Calculated properties

compound & space group & case & functional & remark & result \\
\hline
(V$_x$Al$_{1-x}$)$_2$O$_3$ (x = 0.375) & C2/c & random mixed crystal & r²SCAN+U & - & formation energy from the elements -3.0 eV atom⁻¹ \\
Ca$_3$Ge$_2$As$_4$(100) surface & P2$_1$/c & outermost layer Ca (out of CaGe), subsurface a half-occupied layer of As, As, Ge (out of CaGe) and 2 Ca, from the bulk band edges & HSE06 & - & ionization potential (IP) 3.5 eV \\
Ba$_2$SnS$_3$F$_2$(111) surface & Pnma & outermost layer 2 S, subsurface a half-occupied layer of Sn, a half-occupied layer of S and Sn & r2SCAN & - & calculated surface gap 1.58 eV \\
PtSnTe(100) surface & Pca2$_1$ & outermost layer SnTe, subsurface 2 Pt & r2SCAN & - & surface energy 0.9 J m-2 \\
scheelite-type CaMoO4 & I41/a & Mn on Mo's site, in the growth that favours it most & r²SCAN with HSE06 band edges & further charges may be stable & ΔE$_f$(q = +1) with the Fermi energy at the VBM 0.04 eV; ΔE$_f$(q = 0) with the Fermi energy at the VBM 1.65 eV; ΔE$_f$(q = -1) with the Fermi energy at the VBM 4.22 eV; ΔE$_f$(q = -3) with the Fermi energy at the VBM 14.90 eV \\
wolframite-type magnesium molybdate & P2/c & vacant Mo site & r²SCAN with HSE06 band edges & - & number of unpaired electrons in the -2 charge state 2; number of unpaired electrons in the -3 charge state 1; number of unpaired electrons in the -6 charge state 0.00 \\
potassium germanium fluoride (K$_2$GeF$_6$) & P$\bar{3}$m1 & Cl at the F position & HSE06 & - & (+2/+1) thermodynamic transition level above the valence band edge 1.32 eV; (+2/+1) thermodynamic transition level below the conduction band edge 7.42 eV; (+1/0) thermodynamic transition level above the valence band edge 1.76 eV; donor ionization energy (+1/0) 6.99 eV \\
GaAlN2 & I-42d & interstitial N & r²SCAN with HSE06 band edges & further charges may be stable & zero-phonon line for hole capture in charge state 0 2.15 eV; relaxation energy E$_{rel}$ (hole capture, initial charge 0) 1.13 eV; mean phonon energy ħω for hole capture at q = 0 81 meV; lower-bound Huang-Rhys factor for capture of a hole by the defect with charge 0 14.1; classical energy barrier for hole capture by multiphonon emission at charge 0 0.23 eV; luminescence peak if a centre of charge 0 captures a hole radiatively 1.02 eV \\
Ho(TeO$_3$)Cl(001) surface & Pnma & outermost layer Cl, subsurface O, from the bulk band edges & r2SCAN & 4f levels left out & E$_{vac}$ − E$_{CBM}$ 2.8 eV \\
Li2CaGeO4 & I-42m & Ca on Li's site, in the growth that favours it most & r²SCAN with HSE06 band edges & - & ΔE$_f$(q = +1) with the Fermi energy at the VBM -1.91 eV; ΔE$_f$(q = -1) with the Fermi energy at the VBM 8.41 eV \\
chalcopyrite copper aluminium disulphide & - & native Cu interstitial, in the growth environment that most promotes this defect & r²SCAN with HSE06 band edges & further charges may be stable & E$_{form}$ (E$_F$ at midgap) 2.02 eV \\
Ag$_2$BeSiS$_4$ & I$\bar{4}$ & P at the Si position & r²SCAN with HSE06 band edges & further charges may be stable & (+1/-1) thermodynamic transition level above the valence band edge 2.16 eV; (+1/-1) thermodynamic transition level below the conduction band edge 1.22 eV; (-1/-2) thermodynamic transition level above the valence band edge 3.15 eV; (-1/-2) thermodynamic transition level below the conduction band edge 0.23 eV; (-2/-3) thermodynamic transition level above the valence band edge 3.26 eV; (-2/-3) thermodynamic transition level below the conduction band edge 0.12 eV \\
NbO & Pm-3m & (110) surface, ending in NbO over Nb2O2 and, on the other side, ending in Nb2O2 over NbO & r2SCAN & - & γ$_{avg}$ 2.53 J m-2; average of the principal surface stresses (mean of both faces, tension positive) 1.5 N/m \\
Li$_4$TeO$_5$($\bar{1}$11) surface & P$\bar{1}$ & outermost layer Li, subsurface Li and O & r2SCAN & - & surface energy 0.8 J m-2 \\
theta-aluminum(III) oxide & - & N at the O position complexed with N at the O position & r2SCAN & - & metastable (+2/+1) thermodynamic transition level above the valence band edge 1.02 eV; metastable (+1/0) thermodynamic transition level above the valence band edge 0.30 eV; metastable acceptor ionization energy (0/-1) 3.45 eV; metastable (-1/-2) thermodynamic transition level above the valence band edge 2.67 eV \\
HfZrO4 & Pc & F on O's site next to Mg on Hf's site, an ordered alloy & HSE06 & - & metastable acceptor ionization energy (0/-1) 0.79 eV; metastable (0/-1) thermodynamic transition level below the conduction band edge 4.79 eV \\
CdZnSe2 & Pmn21 & Cd vacancy, in the growth that favours it most & r²SCAN+rVV10 with HSE06 band edges & further charges may be stable & ΔE$_f$(q = +2) with the Fermi energy at the VBM 1.66 eV; ΔE$_f$(q = 0) with the Fermi energy at the VBM 2.17 eV; ΔE$_f$(q = -1) with the Fermi energy at the VBM 2.30 eV; ΔE$_f$(q = -2) with the Fermi energy at the VBM 3.15 eV \\
Ba$_3$F$_8$(010) surface & Cm & outermost layer a half-occupied layer of BaF$_2$, subsurface F & r2SCAN & - & change in distance of the outermost Ba atoms from the slab midplane on relaxation -0.50 Å; change in distance of the outermost F atoms from the slab midplane on relaxation -0.47 Å \\
CrVO4-type titanium(III) orthophosphate(110) surface & - & outermost layer P, subsurface O, from the bulk band edges & HSE06 & - & E$_{vac}$ − E$_{CBM}$ 3.5 eV \\
YAl3N4 & Cm & C on N's site, site 2a at 0.57 0 0.27 & r²SCAN with HSE06 band edges & - & (+3/+2) thermodynamic transition level above the valence band edge 1.20 eV; (+3/+2) thermodynamic transition level below the conduction band edge 2.51 eV; acceptor ionization energy (0/-1) 2.26 eV; (0/-1) thermodynamic transition level below the conduction band edge 1.45 eV \\
beta-hafnium molybdate & C2/c & native Hf interstitial & r²SCAN with HSE06 band edges & - & number of unpaired electrons in the -2 charge state 4 \\
Cu$_2$MnAl Heusler alloy(111) surface & - & outermost layer a half-occupied layer of Mn, subsurface Cu & r2SCAN & - & surface energy 1.9 J m-2 \\
AgW6Te6 & C2/m & - & r²SCAN+rVV10 & - & exfoliation energy (E$_{exf}$) 21.8 meV/Å²; E$_{exf}$ 70 meV per atom; monolayer density of states at the Fermi level 0.27 per eV per atom; monolayer work function 4.91 eV; layer thickness d (between outermost atomic centres) 6.49 Å \\
wurtzite GaN & P63mc & Fe on Ga's site next to interstitial F & HSE06 & Fe_Ga–F_i can rearrange into a lower defect & acceptor ionization energy (0/-1) 0.93 eV; (0/-1) thermodynamic transition level below the conduction band edge 2.27 eV \\